Simulation summary

- HfZr2CoNi2Al3 (Amm2), +2% biaxial strain in the (001) plane, other dimensions held: optB88-vdW electronic DOS in a window of about ±0.2 eV centered on the Fermi energy 0.734 states/eV per atom
- WTiS2Se2 (P3m1, #156): rev-vdW-DF2 electronic DOS in a window of about ±0.2 eV centered on the Fermi energy 0.274 states/eV per atom
- Cs2Rb2Mg4Sb3As (I4mm): LDA calculated direct gap E_g,dir 1.037 eV
- YZnSn2 (P4/nmm, #129), +2.4% uniaxial strain parallel to [100]: vdW-DF2 electronic DOS in a window of about ±0.2 eV centered on the Fermi energy 0.420 states/eV per atom
- Nb3MoCo3Al (P-6m2, #187): PET-OMat-S (machine-learned potential) (remark: without LO-TO splitting) highest Γ-point phonon frequency 334 cm^-1
- MnFePt2Ni4 (Pmm2, #25), under biaxial strain of +1.6% in the (001) plane, other dimensions fixed: BEEF-vdW net spin moment 1.25 μB per atom
- ordered In0.25Ga0.75Te0.5Se0.5 (Cm, #8), -3% uniaxial strain parallel to [010]: r2SCAN+D3(BJ) calculated direct gap E_g,dir 0.661 eV
- CrRh6Ru (P4/mmm, #123): MS-PBEl electronic DOS in a window of about ±0.2 eV centered on the Fermi energy 0.963 states/eV per atom, electron spin polarization in an energy window around E_F 20.39 %, highest spin moment of any atom 2.670 Bohr magnetons